Computed values

| Formula | Space group | Case | Theory | Mean lattice thermal conductivity at 300 K by the Boltzmann equation in r2SCAN, with one element's mass changed [W/(m K)] | Lattice thermal conductivity in its best direction at 300 K by the Boltzmann equation in r2SCAN, with one element's mass changed [W/(m K)] | Lattice thermal conductivity in its worst direction at 300 K by the Boltzmann equation in r2SCAN, with one element's mass changed [W/(m K)] | Ratio of the best direction's lattice thermal conductivity to the worst's at 300 K by the Boltzmann equation in r2SCAN, with one element's mass changed | Mean lattice thermal conductivity with one isotope of each element at 300 K by the Boltzmann equation in r2SCAN, with one element's mass changed [W/(m K)] | Mean width of the phonons, as a share of their frequency, at 300 K by the Boltzmann equation in r2SCAN, with one element's mass changed [%] |
|---|---|---|---|---|---|---|---|---|---|
| LiTaO$_{2}$ | #194 | temperature: 300, mass of: Li, mass: 1.0 | Boltzmann equation in r2SCAN, with Li's mass set to 1 | 72.52 | 102.27 | 13.03 | 7.85 | 72.65 | 0.90 |
| chalcopyrite MgSiN$_{2}$ | - | temperature: 300, grain: 20, mass of: Si, mass: 72.6 | Boltzmann equation in r2SCAN+rVV10, with Si's mass set to 72.6 | 63.45 | 64.31 | 63.02 | 1.02 | 67.06 | 0.44 |